We ran HSE06+D3(BJ) on triclinic SbP3 (P1) and found that its computed electronic band gap is 0.00 eV.

We ran r²SCAN+SOC on rhombohedral GaInPSb (R3m) (keeping the InAlPSb lattice) and found that its computed electronic band gap is 0.00 eV.